DFT results

GaSb/In0.625Al0.1875Ga0.1875As0.6875Sb0.3125 interface, pseudomorphic on GaSb(001) / HSE06 with spin–orbit coupling / conduction-band edge of the second layer above that of the first layer: -0.547 eV / valence-band edge of the first layer above that of the second layer: 0.396 eV / computed energy gap of the first layer: 0.589 eV / computed energy gap of the second layer: 0.438 eV